Computed values

crystal & symmetry & system & theory & result \\
\hline
Ir12Co2Ru & No. 87 & - & PBEsol+DMFT & largest lasting moment of a d shell in the paramagnet 0.539 μB; largest instantaneous moment of a d shell 1.581 μB; mass enhancement of the quasiparticles 1.254 \\
pyrite PdN2 & No. 205 & (001) facet, thickness t = 4.8 Å & PBEsol+DMFT & largest lasting moment of a d shell in the paramagnet 0.000 μB; largest instantaneous moment of a d shell 0.872 μB \\